Calculated properties

With r2SCAN, we obtain for monoclinic Zr5MgP6 (C2/m) an interband ε2 (0.5 eV) of 56, an interband ε2 (0.75 eV) of 42, an interband ε2 (1 eV) of 17, an interband ε2 (1.25 eV) of 11, an interband ε2 (1.5 eV) of 9.2 and an interband ε2 (2 eV) of 8.9.

Calculations on trigonal Zn6Cu2Pt (P-3m1) with r2SCAN yield an interband ε2 (3 eV) of 12 and an interband ε2 (5 eV) of 6.1.

With r2SCAN, we obtain for MgPd (P4/mmm) an interband ε2 (3 eV) of 7.1 and an interband ε2 (5 eV) of 3.9.

Calculations on monoclinic MoNb3Ta (Cm) with r2SCAN yield an interband ε2 (3 eV) of 18 and an interband ε2 (5 eV) of 20.

With r2SCAN, we obtain for hexagonal Ga2Co3La (P6/mmm) an interband ε2 (0.5 eV) of 60, an interband ε2 (0.75 eV) of 47, an interband ε2 (1 eV) of 35, an interband ε2 (1.25 eV) of 35, an interband ε2 (1.5 eV) of 29 and an interband ε2 (2 eV) of 22.

Calculations on orthorhombic Pt5Rh6V (Cmmm) with r2SCAN yield an interband ε2 (0.5 eV) of 213, an interband ε2 (0.75 eV) of 110, an interband ε2 (1 eV) of 79, an interband ε2 (1.25 eV) of 70, an interband ε2 (1.5 eV) of 55 and an interband ε2 (2 eV) of 33.

Calculations on tetragonal Os2ErSi2 (I4/mmm) with r2SCAN yield an interband ε2 (3 eV) of 11 and an interband ε2 (5 eV) of 10.

Calculations on tetragonal SnGaS2 (I4/mcm) with r2SCAN yield an interband ε2 (0.5 eV) of 17, an interband ε2 (0.75 eV) of 5.8, an interband ε2 (1 eV) of 3.7, an interband ε2 (1.25 eV) of 3.2, an interband ε2 (1.5 eV) of 3.7 and an interband ε2 (2 eV) of 1.8.

With r2SCAN, we obtain for orthorhombic PtW (Amm2) an interband ε2 (0.5 eV) of 80, an interband ε2 (0.75 eV) of 60, an interband ε2 (1 eV) of 54, an interband ε2 (1.25 eV) of 41, an interband ε2 (1.5 eV) of 38 and an interband ε2 (2 eV) of 34.

With r2SCAN, we obtain for monoclinic Al2WTa (Pm) an interband ε2 (3 eV) of 22 and an interband ε2 (5 eV) of 12.

With r2SCAN, we obtain for orthorhombic Sn7Rh2Sr3 (Cmmm) an interband ε2 (0.5 eV) of 84, an interband ε2 (0.75 eV) of 37, an interband ε2 (1 eV) of 36, an interband ε2 (1.25 eV) of 28, an interband ε2 (1.5 eV) of 20 and an interband ε2 (2 eV) of 12.

With r2SCAN, we obtain for tetragonal Ga2Ti2Mg (P4/mbm) an interband ε2 (3 eV) of 11 and an interband ε2 (5 eV) of 11.

Calculations on tetragonal Sn2MgSc (P4/mmm) with r2SCAN yield an interband ε2 (3 eV) of 12 and an interband ε2 (5 eV) of 7.8.

With r2SCAN, we obtain for Sr4IrAu (P4/mmm) an interband ε2 (0.5 eV) of 39, an interband ε2 (0.75 eV) of 31, an interband ε2 (1 eV) of 27, an interband ε2 (1.25 eV) of 24, an interband ε2 (1.5 eV) of 22 and an interband ε2 (2 eV) of 12.

With r2SCAN, we obtain for Sc5RuIn4 (P4/mmm) an interband ε2 (3 eV) of 14 and an interband ε2 (5 eV) of 11.

Calculations on hexagonal RuScY (P-62m) with r2SCAN yield an interband ε2 (3 eV) of 18 and an interband ε2 (5 eV) of 5.6.

Calculations on Ta3Mo (Immm) with r2SCAN yield an interband ε2 (3 eV) of 19 and an interband ε2 (5 eV) of 16.

Calculations on tetragonal Al12Zn3Mg (P4/mmm) with r2SCAN yield an interband ε2 (0.5 eV) of 128, an interband ε2 (0.75 eV) of 73, an interband ε2 (1 eV) of 31, an interband ε2 (1.25 eV) of 21, an interband ε2 (1.5 eV) of 21 and an interband ε2 (2 eV) of 37.

With r2SCAN, we obtain for hexagonal Tl2Pd3Sr (P6/mmm) an interband ε2 (3 eV) of 7.2 and an interband ε2 (5 eV) of 4.9.

Calculations on rhombohedral Ga7InZn12 (R-3m) with r2SCAN yield an interband ε2 (3 eV) of 6.9 and an interband ε2 (5 eV) of 1.4.

With r2SCAN+rVV10, we obtain for tetragonal Ag2RbCs2Br7 (I4/mmm) an interband ε2 (3 eV) of 0.10 and an interband ε2 (5 eV) of 0.68.

Calculations on Fe2Rh5Pd (I4/mmm) with r2SCAN yield an interband ε2 (3 eV) of 16 and an interband ε2 (5 eV) of 5.5.

Calculations on cubic Zn2Pd6B (Fm-3m) with r2SCAN yield an interband ε2 (3 eV) of 8.6 and an interband ε2 (5 eV) of 5.9.

Calculations on NiCu4Al5 (C2/m) with r2SCAN yield an interband ε2 (3 eV) of 19 and an interband ε2 (5 eV) of 7.0.

Calculations on tetragonal PtRh5Ni2 (I4/mmm) with r2SCAN yield an interband ε2 (0.5 eV) of 137, an interband ε2 (0.75 eV) of 91, an interband ε2 (1 eV) of 66, an interband ε2 (1.25 eV) of 50, an interband ε2 (1.5 eV) of 45 and an interband ε2 (2 eV) of 28.

Calculations on orthorhombic Rh5NbSc2 (Pbam) with r2SCAN yield an interband ε2 (3 eV) of 17 and an interband ε2 (5 eV) of 13.

Calculations on Lu3Rh9Sn3Si2 (P-62m) with r2SCAN yield an interband ε2 (3 eV) of 11 and an interband ε2 (5 eV) of 9.9.

Calculations on La2AgAu4Ge3 (P-4m2) with r2SCAN yield an interband ε2 (0.5 eV) of 59, an interband ε2 (0.75 eV) of 38, an interband ε2 (1 eV) of 29, an interband ε2 (1.25 eV) of 20, an interband ε2 (1.5 eV) of 18 and an interband ε2 (2 eV) of 22.

Calculations on tetragonal Zn2Pt5Hf (I4/mmm) with r2SCAN yield an interband ε2 (3 eV) of 26 and an interband ε2 (5 eV) of 8.6.

With r2SCAN, we obtain for Ba2Pd6ZnSn (C2/m) an interband ε2 (3 eV) of 10 and an interband ε2 (5 eV) of 3.8.

Calculations on orthorhombic Al3La2Ge (Pmm2) with r2SCAN yield an interband ε2 (3 eV) of 15 and an interband ε2 (5 eV) of 8.8.

With r2SCAN, we obtain for monoclinic In2AuSr (P2_1/m) an interband ε2 (3 eV) of 11 and an interband ε2 (5 eV) of 4.1.